Calculated properties

Experimentally, GeBi2Te4 (trigonal, R-3m) has a band gap of 0.19 eV. LDA predicts that GeBi2Te4 (space group R3m) has a calculated electronic band gap of 0.3 eV.
rSCAN gives zinc cadmium selenide (Zn2CdSe3) (space group Cmc21) (keeping the Zn2CdS3 lattice) a calculated electronic band gap of 2.1 eV.
r2SCAN+rVV10 predicts that AuH4CoO4 (space group P-1) has a calculated electronic band gap of 0.0 eV.
PW91 gives Pt3Cd7 (space group Im-3m) a calculated electronic band gap of 0.0 eV.
PBE+D3(BJ) gives hafnium tin sulfide (HfSn3S8) (space group P-4m2) (at p = 3 GPa) a calculated electronic band gap of 0.0 eV.
r²SCAN predicts that a sheet of In2Sb2SeS2Te3 has a calculated electronic band gap of 0.0 eV.
B3LYP gives intermetallic CaMg2Bi2 (space group P-3m1) (-3% uniaxial strain parallel to [11-20]) a calculated electronic band gap of 1.7 eV.
rev-vdW-DF2 predicts that ScGe2SbTe5 (space group P3m1) (+1% strain along the [11-20] axis, no transverse cell relaxation) has a calculated electronic band gap of 0.4 eV.